| Formula | Space group | Method | Remark | Energy of mixing from SbTe5 and SbSe5 in the P2/m structure [meV/atom] |
|---|---|---|---|---|
| SbTe₂Se₃ | Pm | r²SCAN | doubtful: the cell and its end members may not have kept one structure | -43.01 |